Computed values

SiH₃ surface species on a Mo₅Si₃(110) slab with silicon termination by optB88-vdW//rev-vdW-DF2 (remark: the same calculation in rev-vdW-DF2 missed its lab check) => E_form using SiH₄ gas and H₂ gas as references -1.25 eV
hydroxylated α-Al₂O₃(0001) (15.3 bridging OH/nm²), band of the symmetric C-H stretch of CH3 bonded to O (3 modes per cell) at the reacting site after the step O-H* + Hf(OMe)4 → O-Hf(OMe)3* + MeOH, 1.4 nm² cell by r2SCAN+rVV10 (remark: such values missed their lab check in r2SCAN+rVV10; the product may have lower forms) => harmonic freq. (intensity-weighted avg.) 2931 cm-1, anharmonic wavenumber ν̃_anh (Morse approximation) 2796 cm-1, harmonic wavenumber after deuteration (H → D) 2101 cm-1
polar o-phase (Pca21) Hf₀.₇₅Zr₀.₂₅O₂ containing uncompensated O vacancies at a site concentration of 3.12%, stress-free, one quasi-random Hf24Zr8O62 cell by r2SCAN+rVV10 => effective coordination number of Hf 6.7, mean bond length around Hf 2.129 Å, effective coordination number of Zr 6.2, mean bond length around Zr 2.142 Å, effective coordination number of O 3.4, mean bond length around O 2.131 Å
gas-phase reaction Co(Me-amd)2 → Co(CH3NC(CH3)N)(Me-amd) + CH3, Me-amd: N,N'-dimethylacetamidinate by ωB97M-V//PBE0-D3(BJ) (remark: not checked against measurements; a ground state's spin is unsure) => molar enthalpy of reaction at 298 K 333.8 kJ mol⁻¹
Si–N bond cleavage in Si(CH₃)(OH)₂-NHSiH₃ (a cluster model of SiCN) by HF₂⁻ in aqueous solution, 3 further explicit waters, etchant at 1 mol/L, associative path by LC-ωPBE-D3(BJ)/SMD//B3LYP-D4 (remark: this method missed its lab check) => ΔG of the reactant complex vs. separated reactants (25 °C) 20.3 kJ mol⁻¹, Gibbs free energy of the first transition state (Si-F bond formation) relative to the separated reactants at 25 °C 66.3 kJ mol⁻¹, relative Gibbs energy of the intermediate adduct (25 °C, separated reactants taken as zero) 17.6 kJ mol⁻¹, Gibbs free energy change from the separated reactants to the product complex at 25 °C -13.1 kJ mol⁻¹
gaseous PMe⁺, doublet, cation of: methylphosphorus by ωB97X-D3(BJ) => Hirshfeld charge on P 0.70 e, net Hirshfeld charge on the Me ligand 0.30 e, P Hirshfeld spin population 0.88, methyl Hirshfeld spin population 0.12
HF on bare beta-Si₃N₄(0001), coverage 0.67 per nm², reacted: split into F (on Si) and H (on N), 1 F-H bond opened by r2SCAN+rVV10 (remark: the surface is metastable, as it has a lower form) => Bader charge of the adsorbate, summed over its original atoms -0.46 e, shift in the local vacuum level above the surface upon adsorption -0.01 eV
hexafluoroacetylacetone (enol) adsorbed on hydroxylated monoclinic ZrO2(-111), with 4.5 bridging OH per nm², coverage 0.75 per nm², intact by RPBE-D3//r2SCAN+rVV10 (remark: not checked against measurements; at best metastable, as a reacted form is lower in r2SCAN+rVV10; a bond of the surface opens) => adsorption energy (negative if bound) -0.93 eV
diamond-cubic Ge (Fd3̄m, cubic), magnesium substitutional, at the measured lattice, charge -2, atom: Ge with 3 Ge at 2.42 to 2.43 Å and 1 Mg at 2.50 Å, 2.5 Å from the defect by HSE06 ΔSCF on r2SCAN geometries (remark: such values missed their lab check; one k-point can split like atoms by about 0.3 eV) => ΔBE(Ge 2p) vs. defect-free bulk -1.17 eV
W6 cluster adsorbed on the bare theta-TaN(0001) surface with Ta termination, unreacted with the surface by DFT-PBEsol (remark: the same calculation in r2SCAN+rVV10 missed its lab check; a larger cell may hold a lower, longer shape) => energy of the heaped or upright form less the flat-lying form 0.77 eV
3C-SiC (F4̄3m, cubic), carbon self-interstitial, 3C polytype, charge 0, spin 1, about D2d symmetry, nucleus: Si with 4 C at 1.88 to 1.90 Å, 3.05 Å from the atom with the most spin, mean of 4 alike by DD-PBE0 on HSE06 geometries => spin-up minus spin-down electron count in the atom's Voronoi cell 0.001 electrons
(101)-twinned MnP-type NiSi with Si replaced by Ni at the twin boundary, 0.99 solute atoms per nm² by RPBE (remark: not checked against measurements; a lower structure may exist) => segregation energy from the same sort of site in bulk NiSi (negative if bound) at the most stable site -0.26 eV